## Cd₂MgZnO₄ (P1)
DFT (PBEsol) results
E_form: -1.51 eV/atom

## MgLa2Ni4Sb3 (P-4m2), neutral La vacancy, 30-atom cell, from the pure elements
PET-OMat-S (machine-learned potential) results
ΔE_f: 3.61 eV

## Ba₂ZnO₃ (C2/c), Na substituting for Ba (site 2 of 2), 1 out of 8
PBE0-1/3 results
total spin moment per cell: 1 μ_B
maximum site-projected spin moment: 0.186 μ_B

## InGaAlAs₃ (P3m1), Se substituting for As (next to 1 Al and 3 Ga), 1 out of 12
revTPSS results
calculated E_gap (HOMO-LUMO): 0.000 eV

## CuIn4AlSe8 (P-42m), Sb substituting for Se (next to 1 Cu and 2 In), 1 in 16
HSE06 hybrid DFT results
remark: doubtful
total spin moment per cell: 0.000 μ_B
maximum site-projected spin moment: 0.000 μ_B

## Nb₂B₃ (Cmcm), (001)-oriented surface, 9.3 Å slab
r2SCAN+SOC results
work function: 4.13 eV

## Y₅BSe₄ (I4/m), neutral Y vacancy (next to 2 B and 4 Se), supercell size: 40 atoms, reference: pure elements
r2SCAN meta-GGA results
ΔE_f: 3.03 eV

## ScAu₅ (P-62m), Cu substituting for Au (next to 10 Au and 2 Sc), 1 out of 30
r2SCAN meta-GGA results
cell parameter a: 5.012 Å
unit-cell edge length c: 4.890 Å
average distance from the impurity site to the 12 nearest atoms: 2.877 Å
volume change per atom: -0.708 %

## BiSbSe3 (Pmn21), sheet, 3 layers
DFT-LDA results
remark: doubtful
electron effective mass: 0.25 m₀

## BaMgPt₂In (I-4m2), Ni substituting for Pt, doped with 25% nickel
SOGGA results
DOS within ~0.4 eV of E_F: 0.530 states/eV per atom

## WNi2 (Immm), (110) surface, 6.4 Å film
r2SCAN meta-GGA results
DOS within ~0.2 eV of E_F: 0.718 states/eV per atom

## AgCu7 (I4/mmm), (100) surface, 5.5 Å film
EAM (force field) results
E_surf: 1.24 J m⁻²

## YScIn2N4 (P2/m), Ti substituting for Sc, 1 in 4
EV93 results
remark: doubtful: the moment doesn't fit the electron count, so bands are partly filled on this k-mesh
total spin moment per cell: 0.891 μ_B
maximum site-projected spin moment: 0.576 μ_B

## HfNb₂IrO₈ (Cmmm)
PBEsol+DMFT results
maximum PM-phase persistent d-shell moment: 0.140 μ_B
max. instantaneous d moment: 1.414 μ_B
quasiparticle mass enhancement: 1.235

## KLi₂F₃ (I4/mmm), (100)-oriented surface, 3.8 Å slab
vdW-DF2 results
valence band maximum below the vacuum level: 7.60 eV

## Mg₃Ga₂Al (Ibam), (010)-oriented surface, 7.1 Å slab
HSE06 hybrid DFT results
remark: doubtful: it includes the strain energy of another functional's geometry
E_surf: 0.70 J m⁻²

## CaNi₄Al₈ (C2/m), neutral Al vacancy (10-fold site), supercell of 26 atoms
DFT-LDA results
DOS within ~0.4 eV of E_F: 0.434 states/eV per atom

## SrCa3Pt (Pm-3m), neutral Sr-on-Ca antisite, 40-atom cell, from the pure elements
HSE06 hybrid DFT results
remark: doubtful: it includes the strain energy of another functional's geometry
ΔE_f: 0.17 eV

## CdAl4P4Se (R3m), neutral Al-on-P antisite (site 1 of 4), 40-atom cell
r2SCAN meta-GGA results
remark: doubtful
total spin moment per cell: 0.222 μ_B
maximum site-projected spin moment: 0.042 μ_B

## OsRuP₄ (P2/m), (110)-oriented surface, 12.6 Å slab
vdW-DF-cx results
calculated band gap: 0.00 eV

## In₆GaAs₅Sb₂ (Cm), Hf substituting for In (site 1 of 6), 1 out of 18
HSE06 hybrid DFT results
calculated E_gap (HOMO-LUMO): 0.000 eV

## RbScGeCl₆ (P312), neutral Cl vacancy, supercell of 27 atoms
r2SCAN meta-GGA results
total spin moment per cell: 1 μ_B
maximum site-projected spin moment: 0.298 μ_B

## UPdGa (P-62m), (10-10)-oriented surface, 17.6 Å slab
DFT-LDA results
remark: doubtful: it includes the strain energy of another functional's geometry
E_surf: 1.94 J m⁻²

## Pt2STe3 (C2/m)
r2SCAN+D3(BJ) results
cell parameter a: 16.03 Å
unit-cell parameter b: 3.861 Å
unit-cell edge length c: 12.36 Å
D_calc: 8.643 g/cm³
⟨d_NN⟩: 2.554 Å
lattice angle β of the conventional cell: 126.0 degrees

## MgZn₂N₂ (P-3m1), (11-20)-oriented surface, 6.6 Å slab
r2SCAN meta-GGA results
E_surf: 1.36 J m⁻²

## SrAu₂In (P6₃/mmc), neutral In on the Au site, supercell of 32 atoms
DFT (PBEsol) results
DOS within ~0.4 eV of E_F: 0.443 states/eV per atom

## SrBiAs (Cmcm), neutral Sr vacancy, supercell of 30 atoms
DFT-LDA results
remark: doubtful
DOS within ~0.4 eV of E_F: 0.402 states/eV per atom

## Sc₃SnO (C2/m), Bi substituting for Sn, 1 out of 6
SG4 results
substitution energy: 0.81 eV

## RuCo₅Al₆ (Cmmm), (010)-oriented surface, 18.1 Å slab
HSE06 hybrid DFT results
work function: 4.67 eV

## Ta₄Nb₄Cr₁₂CoNi₃ (C2/m)
HSE06 hybrid DFT results
remark: doubtful: it includes the strain energy of another functional's geometry
E_form: 0.54 eV/atom

## WMoSSe3 (P2/m), sheet, 2 layers
rVV10 results
energy of cleavage: 0.48 J m⁻²

## Ti₂Se (C2/m)
MGGAC results
DOS within ~0.4 eV of E_F: 0.807 states/eV per atom